Simulation summary

## β-silicon nitride, hydrogen interstitial defect (H(i)), μ_tot(q = 0) = 1 μB, μ_tot(q = -1) = 0 μB, q = 0 in a metastable atomic configuration
HSE06 + one-dimensional multiphonon theory results
remark: one charge is never the lowest (negative U); from an extrapolated curve; near or past the s-wave limit, so it only shows fast capture; such values missed their lab check badly, and real capture can be far faster
direct non-radiative multiphonon capture cross-section for holes at 300 K, defect initially in charge state -1: 1.5e-13 cm²
direct non-radiative multiphonon capture cross-section for holes at 150 K, defect initially in charge state -1: 2.7e-13 cm²
direct non-radiative multiphonon capture cross-section for holes at 450 K, defect initially in charge state -1: 1.1e-13 cm²
hole capture coefficient Cp at 300 K by direct multiphonon capture, initial charge state -1: 1.7e-06 cm³/s
Ea(σp) near 300 K, q = -1 before capture: -0.02 eV

## amorphous InGaZnO4, Ga atom (bonded to 5 O; 2.60 Å from the defect) at interstitial H (charge -1; as a hydroxyl; nearest metals Ga at 2.4 Å, Ga at 2.6 Å, Zn at 2.9 Å, In at 2.9 Å and Zn at 3.0 Å)
LAK on r²SCAN geometries results
remark: such values missed their lab check; a learned potential made the glass; it may ionize in a larger cell; metals trap two of the electrons, and in HSE06 such forms are almost never as stable as charge +1; includes a lasting rearrangement of the glass
⁷¹Ga quadrupole coupling C_Q (eQV_zz/h): -19.9 MHz

## amorphous 1:1:2 indium-gallium-zinc oxide, O atom (bonded to 1 In, 1 Ga and 1 Zn; 2.75 Å from the defect) at interstitial H (charge +1; as a hydroxyl; nearest metals Zn at 2.5 Å, Zn at 2.6 Å, In at 2.7 Å, In at 2.8 Å and Ga at 2.9 Å)
HSE06 on r²SCAN geometries results
remark: such values missed their lab check; a learned potential made the glass; includes a lasting rearrangement of the glass
¹⁷O quadrupole coupling constant (C_Q): 5.35 MHz

## tetragonal BaNi2P4, r2SCAN-relaxed structure
r²SCAN + Boltzmann transport with a constant mean free path results
remark: this method missed its lab check
apparent Hall density at T = 295 K based on the magnitude of the average RH: 1.34 ×10²² cm⁻³
Hall-effect mobility at 295 K per nm of carrier mean free path: 2.46 cm²/Vs

## the reaction Mo((CH3)3CN)2(N(CH3)2)2(g) + 6 AlH3(N(CH3)3)(g) → Mo(s) + 6 AlH2(N(CH3)2)(g) + 4 N(CH3)3(g) + 3 C2H6(g)
RPBE//rev-vdW-DF2 results
remark: this method missed its lab check, putting depositions too far uphill
electronic energy of reaction: -1.48 eV
free energy change of the reaction at 200 °C, 1 bar of each gas: -6.02 eV
free energy change of the reaction at 300 °C, 1 bar of each gas: -6.94 eV
free energy change of the reaction at 400 °C, 1 bar of each gas: -7.86 eV

## structurally rearranged OH-functionalized amorphous SiO2 that has adsorbed 4.1 HF molecules per square nanometer, A = 1.45 nm² per surface cell
r²SCAN+rVV10 results
remark: a rebuilt layer, which a real surface needn't reach; one patch of a glass that a learned potential made
avg. Bader partial charge prior to modification, surface Si binding 1 added F: 3.35 e
final-state mean Bader charge of surface silicon bonded to 1 added F: 3.36 e
average initial length of the Si–O back bonds left unbroken by the modification, for surface Si atoms that bond to 1 added F: 1.630 Å
dbb(Si–O), mean over intact back bonds, after modification, surface Si bonded to 1 added F: 1.612 Å

## clean Si(001)-2×1, band of the wag of AsH2 bonded to Si (one mode per cell) at the reacting site after the step AsH3(g) → AsH2* + H* (at the two atoms of one dimer (bare Si and bare Ge)), 2.4 nm² cell
r²SCAN+rVV10 results
remark: the product may have lower forms
harmonic frequency: 595 1/cm
harmonic frequency with H replaced by D: 444 1/cm

## Cs + Pt system (two neutral atoms in free space), lowest electronic state found, unrestricted calculation
scalar-relativistic r²SCAN results
spin-squared expectation value ⟨S²⟩ at 1.5 Å: 0.76
spin-squared expectation value ⟨S²⟩ at 1.6 Å: 0.76
spin-squared expectation value ⟨S²⟩ at 1.8 Å: 0.76
spin-squared expectation value ⟨S²⟩ at 2 Å: 0.76
spin-squared expectation value ⟨S²⟩ at 2.2 Å: 0.76
spin-squared expectation value ⟨S²⟩ at 2.4 Å: 0.76

## GaAl7N8 (Cm), Na on Ga's site, an ordered alloy
r²SCAN with HSE06 band edges + a polaron self-interaction correction results
remark: the host's gap may be too narrow
(2-/-) double acceptor level above the valence band: 2.23 eV
(2-/-) double acceptor level below the conduction band: 3.00 eV

## a-GaZnO (Ga:Zn = 1:5), O atom (neighbours Ga at 1.82 Å (which has 4 O), Zn at 1.95 Å (3 O), Zn at 1.99 Å (4 O); 2.47 Å from the defect) at an O vacancy (charge +1; the missing O was bonded to 1 Ga and 3 Zn; nearest metals Zn at 1.4 Å, Zn at 2.1 Å, Zn at 2.2 Å, Ga at 2.3 Å and Zn at 3.4 Å)
LAK on r²SCAN geometries results
remark: a learned potential made the glass; this form is never the stable one in HSE06
local s spin magnetization inside the PAW sphere: 0.003 electrons
p-orbital spin population in the atom's PAW sphere: 0.038 electrons

## beta-ditantalum hydride, relaxed using the r2SCAN functional, a the shortest axis and c the longest
r²SCAN with spin–orbit coupling results
a-axis ρ₀λ figure of merit in the constant-mean-free-path approximation: 8.04 ×10⁻¹⁶ Ω m²
ρλ along the b axis at constant λ: 9.86 ×10⁻¹⁶ Ω m²
ρλ along the c axis at constant λ: 10.1 ×10⁻¹⁶ Ω m²
ρ0λ from the directionally averaged conductivity in the constant-mean-free-path approximation: 9.24 ×10⁻¹⁶ Ω m²

## bare TiN(100), tetrakis(dimethylamido)zirconium adsorbed on a full inhibitor layer of bis(dimethylamino)dimethylsilane (bound by SiMe2(NMe2)2 → SiC4H12N* + C2H6N*; 1.1 per nm²), 1.78 nm² cell, gas at 10 Pa
transition-state theory on rev-vdW-DF2//r²SCAN+rVV10 results
remark: not checked against measurements; with estimated vibrations
log10 of the equilibrium site occupancy (fraction of sites) by the intact molecule at 250 °C, neglecting reactions: -9.2